Simulation summary

- Ba3Ag2 (R-3), La substituting for Ba (14-fold site), 1 in 18: DFT-r2SCAN density of states within about 0.4 eV of the Fermi level 1.006 states/eV per atom
- Ti2CAs (R-3m), (11-20)-oriented surface, slab thickness = 9.5 Å: r2SCAN+SOC (remark: doubtful: it includes the strain energy of another functional's geometry) surface energy 1.9 J/m2
- MgPt6Sn (P4/mmm), neutral Mg-on-Sn antisite, 32-atom cell, from the pure elements: PET-OMAD-S (machine-learned potential) formation energy -0.6 eV
- RuBa3NaO6 (R-3c): AK13 (remark: not the ground state) largest spin moment on one atom 2.091 μB
- ZnRhSr (Pnma), (110)-oriented surface, slab thickness = 7.7 Å: DFT-HSE06 calculated band gap 0.0 eV
- Ba5Mg4In4 (C2/m): PET-OMAD-S (machine-learned potential) formation energy -0.3 eV/atom
- Tl2Ag2USe4 (C2/m): DFT-HSE06 (remark: doubtful) calculated band gap 1.7 eV
- HfSi2C3 (P3m1), In_Si (site 3 of 4), sublattice concentration 1/16: DFT-r2SCAN substitution energy 3.3 eV
- MgCa5 (P4/mmm), (110)-oriented surface, slab thickness = 8.4 Å: DFT-HSE06 (remark: doubtful: it includes the strain energy of another functional's geometry) surface energy 0.5 J/m2
- GeBiTe3 (P-31m), Pb_Bi, sublattice concentration 1/6: r2SCAN+D3(BJ) lattice constant a 7.345 Å, lattice constant c 7.377 Å, mean distance from the doped site to its 6 nearest neighbours 3.215 Å, change in volume per atom -1.330 %
- Sn4GeSe10 (C2/m): HSE03 calculated smallest direct gap 0.992 eV
- PtNi2 (C2/m), (100) surface, 3.9 Å film: DFT-PBEsol density of states within about 0.2 eV of the Fermi level 1.679 states/eV per atom, spin polarisation near the Fermi level -79.30 %, largest spin moment on one atom 0.945 μB
- SnAu3Sb2 (I4/mmm), neutral Va_Au (next to 5 Sb and 1 Sn), periodic cell with 30 atoms: DFT-HSE06 density of states within about 0.4 eV of the Fermi level 0.343 states/eV per atom
- TaYN2O (Pmc21), (010)-oriented surface, slab thickness = 6.1 Å: r2SCAN+D3(BJ) electron affinity 3.4 eV
- SnGe5 (Cm), In_Sn, sublattice concentration 1/6: PET-OMat-S+D3(BJ) (machine-learned potential) substitution energy 0.4 eV
- Ga4Rh (P-421c), (001)-oriented surface, slab thickness = 9.7 Å: optB88-vdW (remark: doubtful: it includes the strain energy of another functional's geometry) surface energy 1.0 J/m2
- In7P2As2Sb3 (R3m): DFT-PBEsol bulk modulus 51 GPa
- FeSrCaBaO6 (I-4): MS-PBEl magnetic moment 0.4 μB/atom
- RhIrLaAs2 (P4/nmm), (100)-oriented surface, slab thickness = 8.6 Å: rev-vdW-DF2 work function 4.2 eV
- HfTi3Ga2 (Pmc21), (010) surface, 8.3 Å film: r2SCAN+SOC (remark: doubtful: it includes the strain energy of another functional's geometry) surface energy 2.2 J/m2
- Pb2CdSe2Te (Immm), (010) surface, 6.1 Å film: MS-B86bl electron affinity 3.7 eV
- AlAg2Y (Fm-3m), (110)-oriented surface, slab thickness = 11.9 Å: r2SCAN+rVV10 work function 3.7 eV
- CrMoC2 (P-3m1), Mn_Cr (site 1 of 2), sublattice concentration 1/8: DFT-HSE06 substitution energy 0.8 eV
- silver aluminium sulfide (AgAlS2) (P3m1), Hg_Ag, sublattice concentration 1/9: DFT-HSE06 (remark: doubtful: it includes the strain energy of another functional's geometry) substitution energy 1.4 eV